Simulation summary

| Compound | Space group | Case | Functional | Remark | Result |
|---|---|---|---|---|---|
| MgPt2Si2 | C2/m | - | HSE03 | - | density of states N(E) averaged over approximately EF ± 0.4 eV 0.240 states/eV per atom |
| Mg3S2Se | Immm | (100) slab, 3.7 Å film | GW (G0W0@PBEsol) | - | calculated minimum direct energy gap 4.058 eV |
| CaAg2Ga | Pnma | (100) slab, 11.6 Å film | LDA | - | WF 3.0 eV |
| InGa3As3Sb | Pm | - | BEEF-vdW | - | calculated energy separation between the highest filled and lowest empty states 0.000 eV |
| HgMnF6 | R-3 | - | GGA-PBEsol | - | maximum atom-resolved spin moment 2.482 μB |
| Ca3CuIn3Si2 | P31m | - | GGA-PBEsol | - | density of states N(E) averaged over approximately EF ± 0.4 eV 0.277 states/eV per atom |
| VAl12 | Im-3 | Ga incorporated on the Al sublattice, 1 in 24 | LDA | - | density of states N(E) averaged over approximately EF ± 0.4 eV 0.524 states/eV per atom |
| WTiSi2 | Pmn21 | (100) surface, 4.0 Å film | MACE-MPA-0 (machine-learned potential) | - | γ_surf 1.6 J m⁻² |
| TaRu2RhAl2 | P4mm | neutral Ta-site vacancy (8-fold site), 48-atom cell, from the pure elements | r2SCAN+SOC | doubtful: it includes the strain energy of another functional's geometry | formation energy 4.1 eV |
| Y3Rh2AuZn3 | P31m | neutral Rh vacancy, 27-atom cell, from the pure elements | r²SCAN | - | formation energy 1.8 eV |
| CaLaGeSn | C2 | - | HSE | - | calculated energy gap 0.0 eV |
| GdPt2In | - | (10-10)-oriented film, about 8 Å thick, with Y for the outermost Gd | HSE | - | calculated energy gap 0.0 eV |
| Ni5Cu3In4 | P3m1 | Cd incorporated on the In sublattice (next to 3 Cu, 3 In and 8 Ni), 1 in 12 | BEEF-vdW | - | density of states N(E) averaged over approximately EF ± 0.4 eV 0.547 states/eV per atom |
| BeZnSi2P4 | I-4 | Ga incorporated on the Zn sublattice, 1 in 4 | MACE-MPA-0 (machine-learned potential) | - | energy of substitution 0.1 eV |
| WTi2C2Si | P3m1 | neutral Si-site vacancy (next to 3 Ti and 3 W), 48-atom cell | GGA-PBEsol | - | density of states N(E) averaged over approximately EF ± 0.4 eV 0.389 states/eV per atom |
| BaSnNb2O8 | C2/m | - | GGA-PBEsol | without LO-TO splitting | ω_max(Γ) 892 cm⁻¹ |